Computed values

Q: What does HSEsol give for Ba₄AuAg₂ (space group C2/m)?
A: The calculated E_gap is 0.00 eV.